First-principles data

compound  system  theory  remark  transition level above valence band (-2/-3) [eV]  transition level below conduction band (-2/-3) [eV]
rhombohedral MoS₂  substitutional sodium impurity at the molybdenum site  DD-RSH-CAM  a charge may not be stable  1.26  0.12